First-principles data

Compound & Space group & System & Functional & Remark & Result \\
\hline
zincblende SiGe & F$\bar{4}$3m, #216 & missing Si atom adjacent to an O interstitial, ordered-alloy cell, N↑ − N↓ equivalent to 0 μB with defect charge 0 and 1 μB with defect charge -1 & HISS & the same atoms are lower as another defect; such values missed their lab check & classical (Franck-Condon) emission energy for radiative electron capture at charge 0 0.55 eV; E$_{opt}$ (vertical), electron photoionization to the conduction band from charge -1 0.84 eV; vertical PL energy, valence band hole captured by the defect at q = -1 0.51 eV; vertical photoionization energy for hole emission from charge state 0 0.80 eV \\
monoclinic zirconia & - & As incorporated on the Zr sublattice, overall spin moment 0 μB when the defect charge is +1, 1 μB when it is 0 & r2SCAN & one charge is never the lowest (negative U); such energies were too low in their lab check & classical (Franck-Condon) emission energy for radiative electron capture at charge +1 0.27 eV; E$_{opt}$ (vertical), electron photoionization to the conduction band from charge 0 3.90 eV \\
α-quartz germanium dioxide & - & B incorporated on the Ge sublattice, μ$_{tot}$(q = +1) = 2 μB, μ$_{tot}$(q = 0) = 1 μB, q = 0 in a metastable atomic configuration & r2SCAN & the same atoms are lower as another defect; such energies were too low in their lab check & classical (Franck-Condon) emission energy for radiative electron capture at charge +1 3.26 eV; vertical photoionization energy for hole emission from charge state +1 0.96 eV \\
monoclinic hafnium oxide & - & Nb incorporated on the Hf sublattice adjacent to Si incorporated on the Hf sublattice, μ$_{tot}$(q = 0) = 1 μB, μ$_{tot}$(q = -1) = 2 μB, q = 0 in a metastable atomic configuration & DD-r2SCAN & such values missed their lab check & classical (Franck-Condon) emission energy for radiative electron capture at charge 0 0.96 eV; E$_{opt}$ (vertical), electron photoionization to the conduction band from charge -1 2.84 eV \\
wurtzite gallium nitride & - & Be incorporated on the Ga sublattice adjacent to Mg incorporated on the Ga sublattice, overall spin moment 1 μB when the defect charge is +1, 0 μB when it is 0 & HSE06 & one charge is never the lowest (negative U); the spin is unsure; such energies were too low in their lab check & classical (Franck-Condon) emission energy for radiative electron capture at charge +1 1.61 eV; vertical photoionization energy for hole emission from charge state +1 1.60 eV \\
zincblende zinc sulfide & F$\bar{4}$3m, #216 & S-on-Zn antisite defect, overall spin moment 0 μB when the defect charge is +2, 1 μB when it is +1 & DD-r2SCAN & the spin is unsure; a lower electronic state was found; such values missed their lab check & classical (Franck-Condon) emission energy for radiative electron capture at charge +2 2.27 eV; vertical photoionization energy for hole emission from charge state +2 1.66 eV \\
beta-silicon nitride & - & Mg incorporated on the Si sublattice adjacent to a Si-on-N antisite defect, N site type: 3 × Si at mean 1.74 Å, spin polarization 0 μB at q = +3 and 1 μB at q = +2 & HISS & it has rearranged away from the named sites; such values missed their lab check & classical (Franck-Condon) emission energy for radiative electron capture at charge +3 2.48 eV; E$_{opt}$ (vertical), electron photoionization to the conduction band from charge +2 4.79 eV; vertical PL energy, valence band hole captured by the defect at q = +2 1.84 eV; vertical photoionization energy for hole emission from charge state +3 4.14 eV \\
wurtzite aluminum nitride & P6$_3$mc, #186 & Mg incorporated on the Al sublattice, overall spin moment 1 μB when the defect charge is 0, 0 μB when it is -1 & HISS & such values missed their lab check & classical (Franck-Condon) emission energy for radiative electron capture at charge 0 4.53 eV; E$_{opt}$ (vertical), electron photoionization to the conduction band from charge -1 6.39 eV; vertical PL energy, valence band hole captured by the defect at q = -1 0.23 eV; vertical photoionization energy for hole emission from charge state 0 2.09 eV \\
cubic yttrium oxide & - & missing Y atom, Y site type: 6 × O at mean 2.28 Å, spin polarization 1 μB at q = -2 and 0 μB at q = -3 & DD-r2SCAN & one charge is never the lowest (negative U); the host also self-traps holes; such values missed their lab check & vertical PL energy, valence band hole captured by the defect at q = -3 1.07 eV; vertical photoionization energy for hole emission from charge state -2 3.82 eV \\
rutile tin dioxide & - & Ru incorporated on the Sn sublattice, overall spin moment 3 μB when the defect charge is +1, 2 μB when it is 0 & DD-r2SCAN & such values missed their lab check & classical (Franck-Condon) emission energy for radiative electron capture at charge +1 1.37 eV; E$_{opt}$ (vertical), electron photoionization to the conduction band from charge 0 2.81 eV; vertical PL energy, valence band hole captured by the defect at q = 0 1.18 eV; vertical photoionization energy for hole emission from charge state +1 2.62 eV \\
α-alumina & - & Mo incorporated on the Al sublattice, overall spin moment 3 μB when the defect charge is 0, 2 μB when it is -1 & HISS & a lower electronic state was found; such values missed their lab check & classical (Franck-Condon) emission energy for radiative electron capture at charge 0 0.91 eV; E$_{opt}$ (vertical), electron photoionization to the conduction band from charge -1 3.36 eV; vertical PL energy, valence band hole captured by the defect at q = -1 6.08 eV; vertical photoionization energy for hole emission from charge state 0 8.54 eV \\
hafnium silicate & I4$_1$/amd, #141 & Cu incorporated on the Hf sublattice, overall spin moment 1 μB when the defect charge is -2, 0 μB when it is -3 & HSE06 & such energies were too low in their lab check & classical (Franck-Condon) emission energy for radiative electron capture at charge -2 0.97 eV; E$_{opt}$ (vertical), electron photoionization to the conduction band from charge -3 2.99 eV; vertical PL energy, valence band hole captured by the defect at q = -3 4.26 eV; vertical photoionization energy for hole emission from charge state -2 6.27 eV \\
4H-silicon carbide & - & As incorporated on the Si sublattice adjacent to Sc incorporated on the Si sublattice, at the h site of Si and the k site of Si, spin moment 1 μB in charge state +1 and 0 μB in charge state 0 & DD-r2SCAN & such values missed their lab check & classical (Franck-Condon) emission energy for radiative electron capture at charge +1 2.66 eV; vertical photoionization energy for hole emission from charge state +1 0.84 eV \\
rutile titanium dioxide & - & Hg incorporated on the Ti sublattice, overall spin moment 0 μB when the defect charge is +2, 1 μB when it is +1 & DD-r2SCAN & one charge is never the lowest (negative U); depends on the cell's size; the host also self-traps holes; such values missed their lab check & vertical PL energy, valence band hole captured by the defect at q = +1 0.06 eV; vertical photoionization energy for hole emission from charge state +2 1.98 eV \\
diamond cubic silicon & - & Sn at a substitutional site adjacent to a N interstitial, overall spin moment 0 μB when the defect charge is +1, 1 μB when it is 0 & DD-r2SCAN & such values missed their lab check & classical (Franck-Condon) emission energy for radiative electron capture at charge +1 0.48 eV; E$_{opt}$ (vertical), electron photoionization to the conduction band from charge 0 0.70 eV; vertical PL energy, valence band hole captured by the defect at q = 0 0.45 eV; vertical photoionization energy for hole emission from charge state +1 0.66 eV \\
BN & F-43m & interstitial B, net spin 1 μB at charge +2 and 0 μB at charge +1 & HSE06 & one charge is never the lowest (negative U); such energies were too low in their lab check & classical (Franck-Condon) emission energy for radiative electron capture at charge +2 1.96 eV; vertical photoionization energy for hole emission from charge state +2 3.83 eV \\
zincblende gallium phosphide & - & Cl incorporated on the P sublattice, overall spin moment 0 μB when the defect charge is +2, 1 μB when it is +1 & HISS & one charge is never the lowest (negative U); such values missed their lab check & classical (Franck-Condon) emission energy for radiative electron capture at charge +2 0.56 eV; E$_{opt}$ (vertical), electron photoionization to the conduction band from charge +1 0.68 eV; vertical PL energy, valence band hole captured by the defect at q = +1 1.87 eV; vertical photoionization energy for hole emission from charge state +2 1.98 eV \\
α-quartz silica & P3$_2$21, #154 & S incorporated on the O sublattice adjacent to Sn incorporated on the Si sublattice, μ$_{tot}$(q = +3) = 1 μB, μ$_{tot}$(q = +2) = 0 μB, q = +3 in a metastable atomic configuration & DD-r2SCAN & it has rearranged away from the named sites; one charge is never the lowest (negative U); an unsure charge correction; such values missed their lab check & classical (Franck-Condon) emission energy for radiative electron capture at charge +3 7.41 eV; E$_{opt}$ (vertical), electron photoionization to the conduction band from charge +2 10.09 eV; vertical PL energy, valence band hole captured by the defect at q = +2 0.49 eV; vertical photoionization energy for hole emission from charge state +3 3.18 eV \\
cubic Sc2O3 & Ia-3 & Mg on Sc's site, on the Sc site with 6 O neighbours at a mean 2.12 Å, net spin 1 μB at charge 0 and 0 μB at charge -1, in a metastable form at charge -1 & DD-r2SCAN & the same atoms are lower as another defect; such values missed their lab check & classical (Franck-Condon) emission energy for radiative electron capture at charge 0 3.89 eV; vertical photoionization energy for hole emission from charge state 0 2.82 eV \\
cubic boron arsenide & - & Sb incorporated on the B sublattice, overall spin moment 1 μB when the defect charge is +1, 0 μB when it is 0 & HSE06 & such energies were too low in their lab check & classical (Franck-Condon) emission energy for radiative electron capture at charge +1 0.36 eV; E$_{opt}$ (vertical), electron photoionization to the conduction band from charge 0 0.76 eV; vertical PL energy, valence band hole captured by the defect at q = 0 1.06 eV; vertical photoionization energy for hole emission from charge state +1 1.47 eV \\
carbon & Fd$\bar{3}$m, #227 & Cd at a substitutional site, overall spin moment 2 μB when the defect charge is 0, 1 μB when it is -1 & r2SCAN & such energies were too low in their lab check & classical (Franck-Condon) emission energy for radiative electron capture at charge 0 2.14 eV; E$_{opt}$ (vertical), electron photoionization to the conduction band from charge -1 2.31 eV; vertical PL energy, valence band hole captured by the defect at q = -1 2.05 eV; vertical photoionization energy for hole emission from charge state 0 2.22 eV \\
bixbyite indium oxide & - & Rh incorporated on the In sublattice, In site type: 6 × O at mean 2.18 Å, spin polarization 1 μB at q = +1 and 0 μB at q = 0 & HSE06 & such energies were too low in their lab check & classical (Franck-Condon) emission energy for radiative electron capture at charge +1 0.51 eV; E$_{opt}$ (vertical), electron photoionization to the conduction band from charge 0 1.86 eV \\
HZO & Pc, #7 & S incorporated on the O sublattice, on the O sublattice with 1 Hf and 2 Zr neighbours, average bond length 2.11 Å, total magnetization 0 μB for q = 0 and 1 μB for q = -1, in a metastable structure at q = 0 & DD-r2SCAN & the host also self-traps holes; such values missed their lab check & vertical PL energy, valence band hole captured by the defect at q = -1 4.77 eV \\
A-type lanthanum oxide & - & Sn incorporated on the La sublattice, μ$_{tot}$(q = +1) = 0 μB, μ$_{tot}$(q = 0) = 1 μB, q = +1 in a metastable atomic configuration & r2SCAN & one charge is never the lowest (negative U); such energies were too low in their lab check & classical (Franck-Condon) emission energy for radiative electron capture at charge +1 0.86 eV; E$_{opt}$ (vertical), electron photoionization to the conduction band from charge 0 3.29 eV \\